Simulation summary

1. Si2CGe in P-4m2, (100) surface plane, film 5.2 angstroms in thickness: PET-MAD-S 1.6 (machine-learned potential) surface energy 1.3 J m⁻²
2. Ir2ZnB2 in I4/mmm, (101) surface plane, film 11.6 angstroms in thickness: PET-OMat-S (machine-learned potential) surface energy 1.9 J m⁻²
3. PbSn4Te5 in I4/mmm, (110) surface, 12.9 Å film: RPBE surface energy 0.1 J m⁻²
4. CuZnSe2 in R3m, (11-20) surface plane, film 3.9 angstroms in thickness: GGA-PBEsol surface energy 0.4 J m⁻²
5. Sr2AgO4 in I4/mmm, (001) surface plane, film 6.2 angstroms in thickness: DFT-LDA (remark: doubtful: it includes the strain energy of another functional's geometry) surface energy 0.9 J m⁻²
6. MgZr in R-3m, (11-20) surface, 9.1 Å film: EAM (force field) surface energy 1.4 J m⁻²
7. Sr2PdO3 in Immm, (001) surface plane, film 6.4 angstroms in thickness: GGA-PBE (remark: doubtful: it includes the strain energy of another functional's geometry) surface energy 0.6 J m⁻²
8. cubic tripotassium antimonide, (110) surface plane, film 11.9 angstroms in thickness: GGA-PBE (remark: doubtful: it includes the strain energy of another functional's geometry) surface energy 0.2 J m⁻²
9. AuAg in R-3m, (11-20) surface, 8.8 Å film: EAM (force field) surface energy 1.1 J m⁻²
10. ThCr2Si2-type BaRu2As2, (101) surface plane, film 7.8 angstroms in thickness: r²SCAN (remark: doubtful: it includes the strain energy of another functional's geometry) surface energy 1.3 J m⁻²
11. wolframite-type scandium orthotantalate, (001) surface plane, film 10.1 angstroms in thickness: GGA-PBEsol surface energy 1.5 J m⁻²
12. Ge5Si2C in P3m1, (11-20) surface plane, film 7.5 angstroms in thickness: GGA-PBEsol surface energy 0.5 J m⁻²
13. MgV2O6 in C2/m, (010) surface, 6.9 Å film: GGA-PBEsol surface energy 0.5 J m⁻²
14. Tl2As2TiS6 in P-3, (10-10) surface plane, film 5.7 angstroms in thickness: GGA-PBE surface energy 0.2 J m⁻²
15. FeB-type titanium monosilicide, (100) surface plane, film 9.7 angstroms in thickness: GGA-PBE (remark: doubtful: it includes the strain energy of another functional's geometry) surface energy 2.4 J m⁻²
16. TaWMo3 in Cm, (010) surface, 6.7 Å film: GGA-PBEsol surface energy 3.3 J m⁻²
17. Cd2PCl in R3m, (11-20) surface plane, film 10.8 angstroms in thickness: r²SCAN surface energy 0.2 J m⁻²
18. FeNiB2 in Pmn21, (010) surface, 15.3 Å film: DFT-LDA (remark: doubtful: it includes the strain energy of another functional's geometry) surface energy 3.2 J m⁻²
19. chalcopyrite silver selenogallate in I-42d, (110) surface plane, film 8.4 angstroms in thickness: SevenNet-l3i5 (machine-learned potential) surface energy 0.3 J m⁻²
20. B1 cerium monosulfide, (110) surface plane, film 22.1 angstroms in thickness: SevenNet-0 (machine-learned potential) surface energy 1.0 J m⁻²
21. GaAlNAs in P3m1, (11-20) surface plane, film 3.6 angstroms in thickness: PBEsol+D3 (remark: doubtful: it includes the strain energy of another functional's geometry) surface energy 0.5 J m⁻²
22. magnesium monoxide, (001) surface plane, film 17.0 angstroms in thickness: GGA-PBE surface energy 0.9 J m⁻²; vs measured: surface energy = 1.15 J/m² (rock-salt, (001) face)
23. Mo3TlTe3 in P6_3/m, (0001) surface plane, film 9.1 angstroms in thickness: MACE-MPA-0 (machine-learned potential) surface energy 0.6 J m⁻²
24. tantalum(III) nitride in P6_3/mmc, (10-10) surface plane, film 5.1 angstroms in thickness: AM05 (remark: doubtful: it includes the strain energy of another functional's geometry) surface energy 2.5 J m⁻²
25. Ga3As2Sb in Cc, (010) surface plane, film 10.7 angstroms in thickness: GGA-PBEsol surface energy 0.5 J m⁻²
26. Al2NP in R3m, (11-20) surface, 5.2 Å film: GGA-PBE (remark: doubtful: it includes the strain energy of another functional's geometry) surface energy 0.7 J m⁻²
27. iron arsenide sulfide in P2_1/c, (010) surface plane, film 5.6 angstroms in thickness: PET-OMat-S (machine-learned potential) surface energy 1.0 J m⁻²
28. Hf2TiC3 in Cmmm, (010) surface, 6.8 Å film: GGA-PBEsol surface energy 2.0 J m⁻²
29. SrPbTe2 in R-3m, (11-20) surface plane, film 4.7 angstroms in thickness: GGA-PBE surface energy 0.3 J m⁻²
30. rock-salt CsF in Fm-3m, (110) surface, 12.8 Å film: PBE+D3 surface energy 0.5 J m⁻²
31. B2 NiAl in Pm-3m, (110) surface, 12.1 Å film: GGA-PBEsol surface energy 1.8 J m⁻²
32. Cu3Sn in P6_3/mmc, (0001) surface plane, film 8.4 angstroms in thickness: DFT-LDA surface energy 1.2 J m⁻²